{"formula": "interfacial diffusion of N at the Mo(110)/Ti(0001) coincidence interface", "case": "matched at 15:14 surface cells, rotated by 0.4°, Ti strained by 1.4% and -0.6%", "xc": "r²SCAN", "remark": "this method missed its lab check; an idealized interface; may depend on the cell's width; some host atoms leave their sites in the lowest form; the defect probably lies lower away from the interface; a lower structure of the clean boundary exists", "ΔE(N_i) relative to the most stable N state there [eV]": 0.00}